CePdGa6 (P4/mmm) by DFT (PBE) (remark: doubtful) → average DOS within approximately ±0.2 eV of the Fermi level 1.006 states/eV per atom, spin polarisation near the Fermi level 59.03 %